crystal, system, method, remark, ε(+4/+3) − E_VBM of bixbyite In2O3 [eV]
oxygen vacancy after N addition in the near-interface region of Al2O3 (amorphous) on In2O3(001) (bixbyite), 2.4 Å into the bixbyite In2O3 from interface 1, HISS, one site in one model; a metastable level in HSE06; the defect moves or rebonds away from this site; includes a wider rearrangement of the stack; an unsure charge correction; the same calculation in HSE06 missed its lab check, 2.72